First-principles data

Ti(N(CH3)2)2CpN adsorbed on N/Ti-terminated TiN(100) was studied in rev-vdW-DF2, where its Ti-C bond length within the adsorbate equals 2.46 Å.
Ti(CH3)Cl3 on the silicon-terminated (021) surface of C49-phase TiSi2 (lattice parameters a < c < b) was studied in rev-vdW-DF2, where its Ti-C bond length within the adsorbate equals 2.05 Å, its C-H bond length within the adsorbate equals 1.10 Å and its Ti-Cl bond length within the adsorbate equals 2.20 Å.